Relaxed structures from a DFT study of these cases:
- an O vacancy with added H near the interface of SiO2 on Si(001)
- an O vacancy near the interface of SiO2 on Si(001)

They can include metastable forms and reference structures, such as a clean host or a free molecule. Learned potentials proposed many of the starting structures, and made any amorphous part.

A periodic cell (H7O85Si166, charge -1), relaxed in HSE06:
258
Lattice="12.1738 0 0 0 12.1738 0 -0.3008 0.1299 29.8115" pbc="T T T"
O 0.954 8.344 0.049
Si 9.368 11.276 0.137
O 5.967 6.101 0.153
O 3.817 1.384 0.271
Si 2.454 8.965 0.408
O 10.424 10.122 0.524
Si 2.262 0.938 0.573
Si 4.473 5.573 0.647
Si 5.296 1.93 0.726
Si 7.453 6.648 0.711
Si 11.716 7.693 0.663
Si 7.126 10.584 0.661
Si 11.902 3.922 0.774
Si 9.554 3.308 0.931
O 9.869 0.33 1.047
Si 2.324 10.992 1.702
Si 3.512 7.359 1.837
Si 6.117 0.09 1.955
Si 1.114 2.447 1.982
Si 12.098 5.885 2.014
Si 7.198 8.613 1.971
Si 10.906 9.447 1.955
Si 4.817 3.755 2.081
Si 8.411 4.992 2.068
Si 9.657 1.416 2.25
Si 0.52 10.426 3.187
Si 4.174 11.569 3.165
Si 2.921 3.156 3.334
Si 1.766 6.656 3.278
Si 5.316 8.025 3.261
Si 6.637 4.299 3.427
Si 10.246 5.571 3.414
Si 9.038 9.107 3.36
Si 7.804 0.701 3.463
Si 11.582 1.794 3.474
Si 3.546 1.232 4.574
Si 1.127 8.56 4.562
Si 4.748 9.817 4.65
Si 10.876 3.692 4.711
Si 2.366 4.932 4.738
Si 5.989 6.194 4.656
Si 8.442 10.974 4.694
Si -0.048 12.119 4.742
Si 7.201 2.498 4.806
Si 9.652 7.358 4.785
Si 1.782 0.621 6.029
Si 5.33 1.843 6.033
Si 11.525 7.984 6.036
Si 2.929 9.167 5.99
Si 6.593 10.377 6.027
Si 9.064 3.085 6.092
Si 0.522 4.318 6.059
Si 4.202 5.541 6.053
Si 7.797 6.746 6.073
Si 10.262 11.567 6.064
Si 9.669 1.241 7.408
Si 1.144 2.466 7.375
Si 4.776 3.686 7.39
Si 8.428 4.914 7.423
Si -0.072 6.146 7.401
Si 3.567 7.364 7.389
Si 7.204 8.568 7.421
Si 10.881 9.766 7.432
Si 2.357 10.978 7.391
Si 5.986 12.204 7.389
Si 7.823 0.645 8.74
Si 11.496 1.867 8.748
Si 2.957 3.086 8.744
Si 6.6 4.278 8.763
Si 10.272 5.531 8.754
Si 1.754 6.734 8.754
Si 5.388 7.945 8.775
Si 9.043 9.151 8.779
Si 0.532 10.406 8.765
Si 4.173 11.581 8.754
Si -0.072 0.064 10.12
Si 3.563 1.254 10.093
Si 7.233 2.465 10.117
Si 10.9 3.701 10.108
Si 2.374 4.906 10.112
Si 5.987 6.098 10.135
Si 9.638 7.312 10.139
Si 1.126 8.558 10.094
Si 4.784 9.772 10.118
Si 8.437 11.004 10.103
Si 5.391 1.852 11.447
Si 2.95 9.142 11.444
Si 1.75 0.667 11.482
Si 9.065 3.107 11.462
Si 0.573 4.28 11.471
Si 4.17 5.498 11.52
Si 7.816 6.681 11.506
Si 11.483 7.933 11.454
Si 6.61 10.402 11.457
Si 10.262 11.631 11.454
Si 9.683 1.301 12.815
Si 4.804 3.643 12.85
Si -0.025 6.109 12.8
Si 7.188 8.554 12.777
Si 10.841 9.772 12.764
Si 2.336 10.966 12.766
Si 5.996 12.226 12.821
Si 1.196 2.488 12.89
Si 8.445 4.865 12.912
Si 3.534 7.35 12.851
Si 7.827 0.753 14.146
Si 8.991 9.205 14.101
Si 0.51 10.323 14.089
Si 4.144 11.556 14.127
Si 11.505 1.9 14.198
Si 10.363 5.511 14.163
Si 1.744 6.693 14.246
Si 5.377 7.983 14.156
Si 3.054 3.013 14.295
Si 6.578 4.228 14.274
Si 9.725 7.404 15.401
Si 8.377 11.074 15.417
Si -0.086 12.155 15.412
Si 5.984 6.171 15.481
Si 4.783 9.787 15.538
Si 3.598 1.094 15.63
Si 10.934 3.714 15.607
Si 2.508 4.895 15.609
Si 1.071 8.541 15.556
Si 7.141 2.386 15.734
Si 7.958 6.598 16.634
Si 10.288 11.439 16.704
Si 1.786 0.09 16.812
Si 8.894 3.552 16.838
Si 2.858 9.337 16.827
Si 6.453 10.931 16.761
Si 0.683 4.307 16.928
Si 11.255 8.456 16.852
Si 5.54 1.039 17.008
Si 4.324 5.569 17.012
O 8.289 5.058 17.066
O 10.743 9.953 17.207
O 2.337 10.805 17.309
O 0.378 5.755 17.596
H 4.82 4.329 17.678
H 10.043 0.136 17.881
O 7.889 7.635 17.888
O 6.912 10.156 18.14
O 1.268 0.743 18.2
O 1.055 3.312 18.156
O 3.129 8.401 18.156
O 9.252 3.082 18.353
O 11.329 7.834 18.35
Si 4.207 7.285 18.668
Si 11.67 6.336 18.821
Si 7.081 8.686 18.807
O 10.316 5.482 18.933
O 5.598 8.066 18.944
Si 1.575 2.073 19.059
Si 4.595 1.327 19.226
O 3.193 2.176 19.212
Si 9.691 4.114 19.539
O 4.297 12.008 19.816
O 3.826 6.682 20.142
O 5.609 2.108 20.207
O 0.363 6.339 20.152
O 7.888 8.857 20.183
O 10.876 3.425 20.332
O 8.394 4.523 20.369
O 0.798 1.956 20.456
H 2.124 10.977 20.616
O 6.187 5.727 20.938
H 2.478 7.91 21.026
O 7.949 1.353 21.059
Si 3.447 11.381 21.08
O 10.596 0.938 21.186
Si 11.556 2.265 21.225
O 8.839 11.119 21.197
Si 4.783 6.335 21.441
Si 6.547 1.981 21.527
Si 8.166 9.697 21.548
Si 7.391 4.84 21.58
Si 0.551 7.02 21.607
O 1.721 8.129 21.573
Si 9.137 0.456 21.7
O 4.218 10.108 21.708
O 11.36 7.765 22.013
O 6.749 3.459 22.129
O 3.322 0.348 22.22
O 5.079 7.711 22.222
O 4.012 5.244 22.337
O 6.734 9.841 22.274
H 9.613 3.175 22.525
O 0.838 5.795 22.596
O 9.146 8.938 22.556
Si 5.264 9.27 22.595
O 5.824 1.055 22.652
O 11.854 2.824 22.693
O 8.082 5.657 22.767
Si 4.304 1.144 23.222
O 3.876 2.689 23.175
Si 10.411 8.216 23.229
O 8.997 0.533 23.308
Si 10.644 3.624 23.624
Si 3.801 4.235 23.59
Si 9.225 5.479 23.953
Si 0.96 5.284 24.122
O 9.896 6.973 24.108
O 2.359 4.477 24.243
O 11.262 9.191 24.219
O 5.029 9.436 24.196
O 11.265 0.3 24.487
Si 9.818 1.018 24.609
O 11.887 4.405 24.561
O 4.207 0.469 24.7
O 4.958 4.515 24.7
O 10.042 2.584 24.781
O 1.118 6.621 25.037
O 1.659 12.04 24.973
O 4.823 7.062 25.159
O 8.355 5.226 25.324
Si 5.44 8.518 25.469
Si 0.182 12.198 25.616
O 7.056 8.513 25.661
Si 3.046 0.12 25.771
Si 11.172 9.398 25.825
O 9.057 0.477 25.922
Si 4.911 5.62 25.874
O 9.585 9.43 26.127
O -0.264 10.775 26.295
Si 1.091 7.355 26.456
O 2.25 8.493 26.502
O 0.294 1.318 26.624
O 11.863 8.158 26.624
Si 8.078 9.284 26.652
O 3.252 11.004 26.721
O 2.89 1.395 26.768
Si 7.722 5.092 26.769
O 3.623 5.284 26.77
O 6.221 5.7 26.801
O 4.791 9.003 26.877
O 7.469 10.771 26.861
O 7.462 3.56 27.217
Si 3.285 9.478 27.24
Si 8.29 12.12 27.203
Si 1.538 1.939 27.483
O 1.342 6.218 27.614
O 1.736 3.558 27.657
O 7.277 1.043 27.808
Si 2.442 5.028 27.82
O 8.669 5.878 27.84
O 8.172 8.498 28.064
Si 7.285 2.53 28.428
O 9.329 11.754 28.393
Si 8.719 7.172 28.825
O 2.985 9.393 28.839
O 1.271 1.239 28.927
H -0.172 4.284 29.178
H 6.028 10.49 29.241
O 5.893 2.613 29.276
O 3.148 5.19 29.282
O 8.544 2.822 29.396
O 10.247 7.429 29.371
